Simulation summary

ordered PtGe0.25Si0.75 [No. 11] / SevenNet-0 (machine-learned potential) / heat of formation -0.64 eV/atom
Hf2Mo2CN3 [P-6m2] / PBEsol / heat of formation -0.91 eV/atom
ordered PbS0.5Se0.5 [No. 129] / PBEsol (remark: doubtful: it includes the strain energy of another functional's geometry) / heat of formation -0.53 eV/atom
ordered WS0.75SeTe0.25 [No. 156] / LDA (remark: doubtful: it includes the strain energy of another functional's geometry) / heat of formation -0.67 eV/atom
ordered MnGa0.6Al0.4 [No. 12], ferromagnetic / PBEsol (remark: doubtful: it includes the strain energy of another functional's geometry) / heat of formation -0.18 eV/atom
PtSiW [No. 62] / r2SCAN (remark: doubtful: it includes the strain energy of another functional's geometry) / heat of formation -0.27 eV/atom
CdMgO6Zn4 [No. 156] / PBE / heat of formation -1.55 eV/atom
Ba2AlNbO6 [P4/mmm] / PBE / heat of formation -2.88 eV/atom
RuCoNiSi6 [Imm2] / LDA (remark: doubtful: it includes the strain energy of another functional's geometry) / heat of formation -0.47 eV/atom
InSSbTe2 [No. 6] / PBEsol / heat of formation -0.23 eV/atom
CaLiNiP2 [I-4m2] / BLYP / heat of formation -0.86 eV/atom
W4S5Se3 [Pm], Pm order with 35% unlike pairs / PBEsol (remark: doubtful: it includes the strain energy of another functional's geometry) / heat of formation -0.78 eV/atom
ordered AgIn0.5Ga0.5O2 [No. 12] / MACE-MPA-0 (machine-learned potential) / heat of formation -1.26 eV/atom
CuCoV2O7 [C2] / PBE+U / heat of formation -1.91 eV/atom
ordered Hf0.5Zr0.5BiBr, nanosheet / PET-MAD-S 1.6 (machine-learned potential) / heat of formation -0.72 eV/atom
TaAs [I41md] / LDA / heat of formation -0.62 eV/atom